Simulation summary

Formula & Case & Theory & Remark & Result \\
\hline
isolated Se⁰–Sn⁰ atom pair & lowest-energy state found, with respect to the isolated atoms & scalar-relativistic Hartree-Fock & not checked against measurements & interatomic potential at 0.7 Å 842.0 eV; interatomic potential at 0.8 Å 516.5 eV; interatomic potential at 0.9 Å 315.7 eV; interatomic potential at 1 Å 196.1 eV; interatomic potential at 1.1 Å 125.0 eV; interatomic potential at 1.2 Å 81.36 eV \\
an isolated pair of neutral Na and Cd atoms & lowest electronic state found, relative to the separate atoms & scalar-relativistic CCSD(T) & not checked against measurements & interatomic potential at 0.5 Å 1035.1 eV; interatomic potential at 0.6 Å 587.5 eV; interatomic potential at 0.7 Å 354.5 eV; interatomic potential at 0.8 Å 225.3 eV; interatomic potential at 0.9 Å 147.9 eV; interatomic potential at 1 Å 96.68 eV \\
isolated Zr⁰–Pd⁰ atom pair & lowest-energy state found, with respect to the isolated atoms & scalar-relativistic Hartree-Fock & not checked against measurements & interatomic potential at 0.3 Å 10891.5 eV; interatomic potential at 0.35 Å 7450.9 eV; interatomic potential at 0.4 Å 5233.6 eV; interatomic potential at 0.45 Å 3681.6 eV; interatomic potential at 0.5 Å 2671.3 eV; interatomic potential at 0.6 Å 1520.6 eV \\
isolated Te⁰–Os⁰ atom pair & lowest-energy state found, with respect to the isolated atoms & scalar-relativistic PBE0 & not checked against measurements & interatomic potential at 0.9 Å 491.7 eV; interatomic potential at 1 Å 312.2 eV; interatomic potential at 1.1 Å 200.8 eV \\
isolated H⁰–Te⁰ atom pair & lowest-energy state found, with respect to the isolated atoms & scalar-relativistic PBE0 & not checked against measurements & interatomic potential at 0.6 Å 73.24 eV; interatomic potential at 0.7 Å 44.84 eV; interatomic potential at 0.8 Å 27.30 eV; interatomic potential at 0.9 Å 15.98 eV; interatomic potential at 1 Å 8.621 eV; interatomic potential at 1.1 Å 3.879 eV \\
isolated Be⁰–K⁰ atom pair & lowest-energy state found, with respect to the isolated atoms & scalar-relativistic MP2 & not checked against measurements & interatomic potential at 0.3 Å 835.9 eV; interatomic potential at 0.35 Å 584.7 eV; interatomic potential at 0.4 Å 421.2 eV; interatomic potential at 0.45 Å 313.0 eV; interatomic potential at 0.5 Å 239.8 eV; interatomic potential at 0.6 Å 152.6 eV \\
isolated Ar⁰–Os⁰ atom pair & lowest-energy state found, with respect to the isolated atoms & scalar-relativistic r2SCAN & not checked against measurements; lacks spin-orbit coupling, which matters here & interatomic potential at 1.6 Å 10.81 eV; interatomic potential at 1.8 Å 4.805 eV; interatomic potential at 2 Å 2.366 eV; interatomic potential at 2.2 Å 1.076 eV; interatomic potential at 2.4 Å 0.491 eV; interatomic potential at 2.6 Å 0.219 eV \\
isolated Ne⁰–In⁰ atom pair & lowest-energy state found, with respect to the isolated atoms & scalar-relativistic MP2 & not checked against measurements & interatomic potential at 1.8 Å 2.910 eV; interatomic potential at 2 Å 1.423 eV; interatomic potential at 2.2 Å 0.715 eV; interatomic potential at 2.4 Å 0.357 eV; interatomic potential at 2.6 Å 0.173 eV; interatomic potential at 2.8 Å 0.077 eV \\
isolated Zn⁰–Ge⁰ atom pair & lowest-energy state found, with respect to the isolated atoms & scalar-relativistic CCSD(T) & not checked against measurements & interatomic potential at 2.2 Å -0.430 eV \\
isolated C⁰–Zr⁰ atom pair & lowest-energy state found, with respect to the isolated atoms & scalar-relativistic PBE0 & not checked against measurements & interatomic potential at 0.4 Å 979.8 eV; interatomic potential at 0.45 Å 708.8 eV; interatomic potential at 0.5 Å 526.0 eV; interatomic potential at 0.6 Å 305.8 eV; interatomic potential at 0.7 Å 181.8 eV; interatomic potential at 0.8 Å 106.6 eV \\
an isolated pair of neutral N and Zr atoms & lowest electronic state found, relative to the separate atoms & scalar-relativistic ωB97M-V & not checked against measurements & interatomic potential at 0.45 Å 804.1 eV; interatomic potential at 0.5 Å 597.9 eV; interatomic potential at 0.6 Å 346.0 eV; interatomic potential at 0.7 Å 201.6 eV; interatomic potential at 0.8 Å 115.8 eV; interatomic potential at 0.9 Å 64.55 eV \\
isolated S⁰–Os⁰ atom pair & lowest-energy state found, with respect to the isolated atoms & scalar-relativistic MP2 & not checked against measurements & interatomic potential at 0.4 Å 3312.8 eV; interatomic potential at 0.45 Å 2338.1 eV; interatomic potential at 0.5 Å 1679.9 eV; interatomic potential at 0.6 Å 925.0 eV; interatomic potential at 0.7 Å 545.7 eV; interatomic potential at 0.8 Å 330.9 eV \\
an isolated pair of neutral Se and Lu atoms & lowest electronic state found, relative to the separate atoms & scalar-relativistic ωB97M-V & not checked against measurements & interatomic potential at 1.4 Å 33.07 eV; interatomic potential at 1.5 Å 20.92 eV; interatomic potential at 1.6 Å 12.53 eV; interatomic potential at 1.8 Å 2.546 eV; interatomic potential at 2 Å -2.131 eV; interatomic potential at 2.2 Å -4.001 eV \\
isolated Rb⁰–Rh⁰ atom pair & lowest-energy state found, with respect to the isolated atoms & scalar-relativistic Hartree-Fock & not checked against measurements & interatomic potential at 0.3 Å 10095.9 eV; interatomic potential at 0.35 Å 6816.3 eV; interatomic potential at 0.4 Å 4849.8 eV; interatomic potential at 0.45 Å 3422.4 eV; interatomic potential at 0.5 Å 2449.6 eV; interatomic potential at 0.6 Å 1365.7 eV \\
an isolated pair of neutral Ag and Pt atoms & lowest electronic state found, relative to the separate atoms & scalar-relativistic r2SCAN & not checked against measurements; lacks spin-orbit coupling, which matters here & interatomic potential at 1.1 Å 177.7 eV; interatomic potential at 1.2 Å 114.5 eV; interatomic potential at 1.3 Å 73.42 eV; interatomic potential at 1.4 Å 46.62 eV; interatomic potential at 1.5 Å 29.23 eV; interatomic potential at 1.6 Å 17.89 eV \\
an isolated pair of neutral Co and Se atoms & lowest electronic state found, relative to the separate atoms & scalar-relativistic MP2 & not checked against measurements & interatomic potential at 0.25 Å 9484.6 eV; interatomic potential at 0.8 Å 281.1 eV; interatomic potential at 1 Å 96.54 eV; interatomic potential at 1.1 Å 58.02 eV; interatomic potential at 1.2 Å 35.13 eV; interatomic potential at 1.3 Å 21.17 eV \\